HSE run on wurtzite aluminium nitride (space group P6₃mc, hexagonal), beryllium–vacancy defect pair (Be_Al–V_N), charge -1, spin 1/2, about Cs symmetry, nucleus: Al with 4 N at 1.86 to 1.91 Å, 5.86 Å from the atom with the most spin, mean of 2 alike (remark: the isotropic part lacks core polarization) finished: isotropic hyperfine parameter a for ²⁷Al = 16.0 MHz, ²⁷Al dipolar hyperfine coupling b (A_∥ = a_iso + 2b) = 1.41 MHz